Calculations on monoclinic Na<sub>3</sub>MoBr<sub>7</sub> in Cm with r²SCAN+U+rVV10 shifted to the HSE06 gap yield a n (λ = 589 nm, E at 38° to a) of 1.63, a n at 589 nm along the indicatrix axis 33° from the crystallographic c axis of 1.85 and a refractive index n<sub>b</sub> at 589 nm of 2.01.
Calculations on CsZn2Br5 in P21/m with r²SCAN+rVV10 shifted to the HSE06 gap yield a refractive index n<sub>b</sub> at 589 nm of 1.84, a refractive index n<sub>c</sub> at 589 nm of 1.88 and a refractive index along a* (λ = 589 nm) of 1.91.
With r²SCAN shifted to the HSE06 gap with spin–orbit coupling, we obtain for Sr3PbH2 in Cmcm an index of refraction along a at a wavelength of 589 nm of 2.73, a refractive index n<sub>b</sub> at 589 nm of 3.21 and a refractive index n<sub>c</sub> at 589 nm of 3.35.
With r²SCAN+U shifted to the HSE06 gap, we obtain for triclinic In<sub>2</sub>USnBr<sub>8</sub> in P-1 a n (λ = 589 nm, E at 34° to a) of 2.06, a refractive index n<sub>c</sub> at 589 nm of 2.23 and a real part of the refractive index at 589 nm with the electric field 43° off the b axis of 2.40.
Calculations on Ag2 Ce1 Cl8 K1 in P-1, no. 2 with r²SCAN+rVV10 shifted to the HSE06 gap yield a n (λ = 589 nm, E at 22° to a) of 0.57, a n at 589 nm along the indicatrix axis 39° from the crystallographic c axis of 2.00 and a real part of the refractive index at 589 nm with the electric field 14° off the b axis of 2.14.
With r²SCAN shifted to the HSE06 gap, we obtain for BaWN3 in C2 a refractive index n<sub>b</sub> at 589 nm of 2.50, a n at 589 nm along the indicatrix axis 24° from the crystallographic c axis of 2.69 and a n (λ = 589 nm, E at 15° to a) of 3.91.
With r²SCAN shifted to the HSE06 gap, we obtain for MgTiNi2Sb2 in I-42d a refractive index at 589 nm (E ⊥ c) of 4.69 and a refractive index n<sub>c</sub> at 589 nm of 4.00.
With r²SCAN+rVV10 shifted to the HSE06 gap, we obtain for monoclinic InSb<sub>2</sub>S<sub>4</sub>Cl in C2/m a n at 589 nm along the indicatrix axis 7° from the crystallographic c axis of 2.95, an index of refraction at 589 nm approximately perpendicular to the bc-plane of 3.63 and a refractive index n<sub>b</sub> at 589 nm of 3.69.
With r²SCAN shifted to the HSE06 gap, we obtain for hexagonal Sr<sub>3</sub>(BO<sub>3</sub>)As in P6<sub>3</sub>/mmc a refractive index at 589 nm (E ⊥ c) of 2.38 and a refractive index n<sub>c</sub> at 589 nm of 2.26.
With r²SCAN+rVV10 shifted to the HSE06 gap, we obtain for triclinic C<sub>10</sub>H<sub>12</sub>N<sub>4</sub>O<sub>5</sub> in P-1 a n (λ = 589 nm, E at 37° to a) of 1.65, an index of refraction at 589 nm almost perpendicular to the ab-plane of 1.75 and a real part of the refractive index at 589 nm with the electric field 38° off the b axis of 1.79.
With r²SCAN+rVV10 shifted to the HSE06 gap, we obtain for RaCd2Sb2 in P-3m1 a refractive index at 589 nm (E ⊥ c) of 4.43 and a refractive index n<sub>c</sub> at 589 nm of 4.82.
Calculations on rhombohedral LiAgF<sub>6</sub> in R-3 with r²SCAN shifted to the HSE06 gap yield a refractive index at 589 nm (E ⊥ c) of 2.11 and a refractive index n<sub>c</sub> at 589 nm of 2.14.